Computed values

Task: estimate the HSE06@PBE result for the fluorite cadmium fluoride(111) surface (thickness t = 15.6 Å).
Answer: calculated band gap 5.19 eV
Experiment gives bulk CdF2 (Fm-3m) a band gap of 8.0 eV (approximate).

Task: estimate the GGA-PBE result for ScAlN2 in R-3m, No. 166.
Answer: calculated band gap 0.52 eV

Task: estimate the GGA-PBEsol result for the Zn4SSe3(11-20) surface in R3m, No. 160 (thickness t = 3.9 Å).
Answer: calculated band gap 2.54 eV

Q: What does DFT-LDA give for CdZn5S3O3 in P3m1?
A: The calculated band gap is 0.00 eV.

Q: What does rVV10 give for the In2S2Se(100) surface in C2, No. 5 (thickness t = 14.8 Å)?
A: The calculated band gap is 0.43 eV.

Task: estimate the r²SCAN result for the TiMo2(001) surface in Fmmm, No. 69 (thickness t = 13.1 Å).
Answer: calculated band gap 0.00 eV

Task: estimate the DFT-LDA result for SnPS3 in R-3, No. 148.
Answer: calculated band gap 1.41 eV

Q: What does DFT-LDA give for a sheet of 1T-PtSSe (1 monolayer)?
A: The calculated band gap is 1.44 eV.